First-principles data

Q³ α-cristobalite SiO2(101) surface (4.9 SiOH nm⁻²), band of the rock of CH3 bonded to C (mixed with the C-C stretch of CH3 bonded to C; 2 modes per cell) at the reacting site after the step O-SiMe3* + SiH2(NEt2)2 → O-SiH2(NEt2)* + SiMe3(NEt2) (earlier: SiMe3(NMe2) binds at O-H and loses NMe2 as HNMe2), lateral cell size 1.6 nm²; r2SCAN+rVV10 (remark: such values missed their lab check in r2SCAN+rVV10; the product may have lower forms); harmonic wavenumber of the lowest mode in the band 1106 cm-1; harmonic wavenumber of the highest mode in the band 1124 cm-1; harmonic vibrational frequency for an electric field normal to the surface 1123 cm-1; harmonic IR band position for light polarized parallel to the surface 1110 cm-1